Formula & Case & Functional & Remark & Result \\
\hline
a-InGaZnO (In:Ga:Zn = 2:2:1) & In atom (with a share of the trapped electrons; neighbours O at 2.07, 2.12, 2.32 and 2.51 Å; nearest metal In at 2.74 Å; 2.64 Å from the defect) at interstitial H (charge -1; as a hydroxyl; nearest metals In at 2.6 Å, Ga at 2.7 Å, In at 2.8 Å, In at 2.9 Å and In at 2.9 Å) & LAK on r²SCAN geometries & such values missed their lab check, which had only other elements; a learned potential made the glass; the structure isn't a minimum in HSE06; metals trap two of the electrons, and in HSE06 such forms are almost never as stable as charge +1; includes a lasting rearrangement of the glass & ¹¹⁵In NMR quadrupolar coupling parameter C_Q -481 MHz; EFG tensor asymmetry 0.34 \\
elementary step AlH(CH$_{3}$)$_{2}$I* + * → AlH(CH$_{3}$)I* + CH$_{3}$* on Al-terminated Al$_{3}$Ti(110) & - & harmonic transition-state theory on rev-vdW-DF2 & this method missed its lab check on barriers; a bond is so stretched that an adsorbate may be little more than its pieces; only an estimate, as no saddle converged & log10(k$_{f}$/s⁻¹) at 200 °C 10.6; log10(k$_{f}$/s⁻¹) at 300 °C 10.9; log10(k$_{f}$/s⁻¹) at 400 °C 11.1 \\